bixbyite In2O3 (space group Ia-3), Al on In's site next to Mo on In's site, charge +2, spin 1/2, on the In site with 6 O at a mean 2.18 Å and the In site with 6 O at a mean 2.19 Å, about C1 symmetry, nucleus: In with 6 O at 2.12 to 2.38 Å, 3.35 Å from the atom with the most spin | PBEsol on HSE06 geometries | e²Qq/h of ¹¹⁵In: -133 MHz | Voronoi atomic spin population ρ: 0.001 electrons